Calculated properties

DFT-r2SCAN gives a defect pair of Ba replacing Hf and S replacing O in monoclinic HfO2 (charge state -2, at the O site coordinated by 3 Hf at 2.04–2.14 Å) a Bader charge of O (one atom 3.7 Å from the defect's centre) of -1.35 e, a Bader charge of O (one atom 3.8 Å from the defect's centre) of -1.35 e, a Bader charge of O (one atom 4.0 Å from the defect's centre) of -1.30 e, a Bader charge of Hf (one atom 4.0 Å from the defect's centre) of 2.62 e, a Bader charge of O (one atom 4.4 Å from the defect's centre) of -1.33 e and a Bader charge of O (one atom 5.4 Å from the defect's centre) of -1.29 e.